Task: estimate the r2SCAN result for NbCoSn (F-43m).
Answer: electron density of states mass 3.1 m_e, effective density of conduction states at 300 K 1.4e+20 per cm³, distance to the next conduction band 0.09 eV, hole mass 1.2 m_e, hole density of states mass 6.4 m_e and effective density of valence states at 300 K 4.1e+20 per cm³

Task: estimate the r2SCAN result for Sc3Ag2Ga3 (Cmcm).
Answer: interband ε2 (3 eV) 10 and interband ε2 (5 eV) 9.8

Q: What does r2SCAN+rVV10 give for Ba2CaAu3Bi4 (P-4m2)?
A: The absorption of a small sphere in water (400 to 700 nm) is 15 μm²/μm³ and the absorption of a small sphere in water (700 to 1350 nm) is 7.4 μm²/μm³.

Q: What does r2SCAN give for Ag5Al3 (Fmm2)?
A: The electrons per atom (filled shells, Ag 4d) is 9.8, the band centre from the Fermi level (filled shells, Ag 4d) is -5.47 eV, the electrons per atom (filled shells, Al 3p) is 2.5 and the band centre from the Fermi level (filled shells, Al 3p) is -3.93 eV.

Q: What does r2SCAN give for KCdAsF6 (P312)?
A: The energy above hull is 152 meV/atom, the cohesive energy is 3.51 eV/atom and the density is 3.57 g/cm³.

Q: What does r2SCAN+U+rVV10 give for Rb2MoOCl5 (I4mm)?
A: The electron mass (in the ab plane) is 7.1 m_e and the electron mass (along c) is 3.8 m_e.

Q: What does r2SCAN+rVV10 give for RuIBr2 (Amm2)?
A: The states at the Fermi level is 0.34 per eV per atom.

Q: What does r2SCAN give for the 189Os nuclear gamma resonance (NGR) spectrum of ordered Rb0.5Na0.5OsO4 (C2/m)?
A: The isomer shift against a source of ¹⁸⁹Ir (Os) is -2.56 mm/s.